Simulation summary

1. Si(100) 2×1 with both atoms of every dimer bearing one Cl, in-plane supercell area: 1.18 nm2: r2SCAN+rVV10 Ev of the slab's upper half relative to E_vac -6.19 eV, LUMO level of the upper half of the slab relative to vacuum -4.91 eV
2. initially clean amorphous InGaZnO4 with 1.7 O atoms per nm² each replaced by 2 Br, in-plane supercell area: 1.16 nm2: HSE06//r2SCAN+rVV10 (remark: one patch of a glass that a learned potential made) Ev of the slab's upper half relative to E_vac -8.06 eV, LUMO level of the upper half of the slab relative to vacuum -5.21 eV
3. a rearranged form of fluorinated monoclinic HfO2(-111), with F, after replacing 3.1 O per nm² by 2 F each, 1.31 nm² cell: HSE06//r2SCAN+rVV10 (remark: a rebuilt layer, which a real surface needn't reach) Ev of the slab's upper half relative to E_vac -10.86 eV, LUMO level of the upper half of the slab relative to vacuum -3.91 eV
4. Si0.5Ge0.5(100)(2×1) with one Cl per dimer atom, after Cl-to-F exchange of 6.5 Cl/nm², in-plane supercell area: 1.23 nm2: r2SCAN+rVV10 (remark: a rebuilt layer, which a real surface needn't reach; one random arrangement of the alloy; this method missed its lab check on level shifts) Ev of the slab's upper half relative to E_vac -5.84 eV, LUMO level of the upper half of the slab relative to vacuum -5.21 eV
5. AlN(0001) with every outermost Al singly capped (NH2:NH3 = 3:1), following NH2 → Cl ligand exchange at 3.0 nm⁻², in-plane supercell area: 1.00 nm2: HSE06//r2SCAN+rVV10 (remark: the polar slab has an unscreened field) Ev of the slab's upper half relative to E_vac -6.31 eV
6. rearranged form of bare β-Si3N4(0001), after replacing 2 N by 3 O at 2.7 places per nm², in-plane supercell area: 1.50 nm2: r2SCAN+rVV10 (remark: a rebuilt layer, which a real surface needn't reach) Ev of the slab's upper half relative to E_vac -6.47 eV, LUMO level of the upper half of the slab relative to vacuum -2.67 eV
7. hydroxylated rutile SnO2(110), with 4.7 terminal OH and 4.7 bridging OH per nm², after replacing 4.7 OH per nm² by F, in-plane supercell area: 1.29 nm2: HSE06//r2SCAN+rVV10 (remark: sensitive to the slab's thickness) Ev of the slab's upper half relative to E_vac -9.72 eV, LUMO level of the upper half of the slab relative to vacuum -6.18 eV
8. hydroxylated m-ZrO2(-111) [4.5 bridging OH nm⁻², 1.5 OH nm⁻² → F], in-plane supercell area: 1.33 nm2: r2SCAN+rVV10 Ev of the slab's upper half relative to E_vac -6.67 eV, LUMO level of the upper half of the slab relative to vacuum -2.27 eV
9. originally bare MgO(100) in which 5.7 O per nm² were replaced by 2 Br apiece, in-plane supercell area: 1.41 nm2: r2SCAN+rVV10 (remark: a rebuilt layer, which a real surface needn't reach) Ev of the slab's upper half relative to E_vac -7.18 eV, LUMO level of the upper half of the slab relative to vacuum -2.65 eV
10. initially bare rutile TiO2(110), after adsorbing 0.9 HBr per nm², 1.15 nm² cell: HSE06//r2SCAN+rVV10 (remark: sensitive to the slab's thickness) Ev of the slab's upper half relative to E_vac -8.22 eV, LUMO level of the upper half of the slab relative to vacuum -4.96 eV
11. hydroxylated α-quartz SiO2(0001) with 9.7 geminal silanols per nm², in-plane supercell area: 1.44 nm2: HSE06//r2SCAN+rVV10 Ev of the slab's upper half relative to E_vac -9.29 eV, LUMO level of the upper half of the slab relative to vacuum -1.64 eV
12. initially clean bixbyite Y2O3(111) after adsorption of 3.1 HCl/nm², in-plane supercell area: 1.94 nm2: HSE06//r2SCAN+rVV10 (remark: a rebuilt layer, which a real surface needn't reach) Ev of the slab's upper half relative to E_vac -7.02 eV, LUMO level of the upper half of the slab relative to vacuum -1.52 eV
13. a rearranged form of amorphous Al2O3 with F, after replacing 2.7 O per nm² by 2 F each, 1.11 nm² cell: r2SCAN+rVV10 (remark: one patch of a glass that a learned potential made) Ev of the slab's upper half relative to E_vac -9.10 eV, LUMO level of the upper half of the slab relative to vacuum -3.38 eV
14. reconstructed fluorinated wurtzite ZnO(10-10) surface bearing F, after replacement of 0.7 O atoms per nm² with 2 F each, in-plane supercell area: 1.34 nm2: r2SCAN+rVV10 (remark: a rebuilt layer, which a real surface needn't reach) Ev of the slab's upper half relative to E_vac -7.49 eV, LUMO level of the upper half of the slab relative to vacuum -5.55 eV
15. initially bare InP(110), after adsorbing 1.4 F per nm², 1.47 nm² cell: r2SCAN+rVV10 (remark: this method missed its lab check on level shifts) Ev of the slab's upper half relative to E_vac -5.80 eV, LUMO level of the upper half of the slab relative to vacuum -4.33 eV
16. 4H-SiC(0001), with one H on each top Si atom, after adsorbing 6.1 H per nm², in-plane supercell area: 0.98 nm2: HSE06//r2SCAN+rVV10 (remark: a rebuilt layer, which a real surface needn't reach; on the hexagonally stacked one of this polytype's two terraces; r2SCAN+rVV10 missed its lab check on level shifts) Ev of the slab's upper half relative to E_vac -6.24 eV, LUMO level of the upper half of the slab relative to vacuum -2.87 eV
17. rearranged bare (010)-oriented beta-Ga2O3 surface that has adsorbed 2.9 × 10¹⁴ HBr molecules/cm², in-plane supercell area: 1.37 nm2: r2SCAN+rVV10 Ev of the slab's upper half relative to E_vac -7.39 eV, LUMO level of the upper half of the slab relative to vacuum -4.18 eV
18. rearranged hexagonal La2O3(0001) surface, hydroxylated with OH groups, with 10.0 F/nm² substituted one-for-one for OH, in-plane supercell area: 1.20 nm2: r2SCAN+rVV10 (remark: a rebuilt layer, which a real surface needn't reach) Ev of the slab's upper half relative to E_vac -6.08 eV, LUMO level of the upper half of the slab relative to vacuum -1.85 eV
19. Ge(100) slab with Br surface coverage of 7.8 atoms per square nanometre, built from the bare p(2×2) surface with buckled dimers, in-plane supercell area: 1.28 nm2: HSE06//r2SCAN+rVV10 (remark: a rebuilt layer, which a real surface needn't reach; r2SCAN+rVV10 missed its lab check on level shifts) Ev of the slab's upper half relative to E_vac -6.40 eV, LUMO level of the upper half of the slab relative to vacuum -5.01 eV